1. Na4Mn3CrSe8 in R-3m: DFT-HSE06 calculated band-gap energy 0.00 eV
2. InAgSc2 in P4/mmm: DFT-r2SCAN shortest Sc–Ag distance 2.95 angstrom, shortest Sc–In distance 3.09 angstrom